HISS predicts that substitutional As on the Al site near the interface of Al2O3 on cation-terminated In0.5Ga0.5As(001) (3.2 Å into the amorphous Al2O3 from interface 1, the upper cation-terminated (001) face of In0.5Ga0.5As against Al2O3, at a site bonded to 4 O, Fermi level at the VBM of In0.5Ga0.5As, against grey As and fcc Al) (remark: one site in one model; a hybrid's energy for a metal is a doubtful reference; not checked against measurements) has a formation energy for a defect charge of +2 of 5.91 eV and a formation energy for a defect charge of +1 of 7.20 eV.
r2SCAN meta-GGA predicts that V_O near the orthorhombic Hf0.5Zr0.5O2(100)/amorphous Al2O3 interface (5.8 Å into the orthorhombic Hf0.5Zr0.5O2 from interface 2, at a site bonded to 2 Hf + 1 Zr, Fermi level at the VBM of orthorhombic Hf0.5Zr0.5O2, against O2 molecules) (remark: one site in one model; not checked against measurements) has a formation energy for a defect charge of +2 of 0.43 eV, a formation energy for a defect charge of +1 of 3.37 eV and a formation energy for a defect charge of 0 of 6.75 eV.
r²SCAN+rVV10//rev-vdW-DF2 predicts that Ru(C2H4)F4/RuAl(110) with mixed Al/Ru termination (remark: the same calculation in rev-vdW-DF2 missed its lab check; some starts fell apart, so it may be short-lived; the slab's lower magnetic state isn't used) has an energy of formation from Ru(s), CH4(g), HF(g) and H2(g) of 0.05 eV.
HSE06 hybrid DFT predicts that W_Hf near the a-HfO2/a-SiO2 interface (0.3 Å into the amorphous HfO2 from interface 2, at a site bonded to 7 O, Fermi level at the VBM of amorphous HfO2, against bcc W and hcp Hf) (remark: one site in one model; not converged with the cell's size; a hybrid's energy for a metal is a doubtful reference; not checked against measurements) has a formation energy for a defect charge of +2 of 0.43 eV and a formation energy for a defect charge of +1 of 2.99 eV.
rev-vdW-DF2 predicts that Mo(NH3)P adsorbed on Mo/N-terminated β-Mo2N(001) (remark: this method missed its lab check) has an energy of formation from Mo(s), NH3(g), PH3(g) and H2(g) of -2.00 eV.
HISS predicts that an O vacancy near the interface of HfO2/SiO2 on Si(001) (model 2) (3.1 Å into the amorphous HfO2 from interface 3, the second interface of SiO2 with HfO2, at a site bonded to 3 Hf, Fermi level at the VBM of Si, against O2 molecules) (remark: one site in one model; not checked against measurements) has a formation energy for a defect charge of 0 of 6.28 eV.
r²SCAN+rVV10//rev-vdW-DF2 predicts that CoCl on Si-terminated CoSi2(111) with a preadsorbed N(CH3)2 density of 3.6 × 10¹⁴ cm⁻² (surface cell area 1.12 nm²) (remark: the same calculation in rev-vdW-DF2 missed its lab check on clean surfaces) has an E_f [reference phases: Co(s), HCl(g), H2(g)] of -1.54 eV and a ΔE_ads relative to the clean surface (positive = weaker adsorption) of -0.49 eV.
rev-vdW-DF2 predicts that AlH(CH3) adsorbed on Al/Ni-terminated NiAl(110) precovered with 3.2 PF3 per nm² (0.94 nm² cell) (remark: this method missed its lab check on clean surfaces) has an energy of formation from Al(s) and CH4(g) of -0.65 eV and a ΔE_ads relative to the clean surface (positive = weaker adsorption) of -0.16 eV.